Simulation summary

formula	symmetry	method	result
CoLiK2Cl6	P-3m1	r2SCAN+U+rVV10 shifted to the HSE06 gap	refractive index n (λ → ∞) 1.82; optical dielectric constant 3.30; refractive index at 589 nm 1.88; double refraction at long wavelengths 0.009; double refraction for 589 nm light 0.016; Abbe's number 16
Na2RbPO4	I-42m	r2SCAN shifted to the HSE06 gap	photon energy at which the direct absorption coefficient reaches 1 μm⁻¹ 7.24 eV; calculated optical absorption onset relative to Eg 1.22 eV; photon energy at which the direct absorption coefficient reaches 10 μm⁻¹ 7.76 eV; direct optical absorption coefficient α at λ = 589 nm 0.00 per μm; ideal solar cell efficiency η (thickness L = 0.5 μm, direct absorption) 0.0 %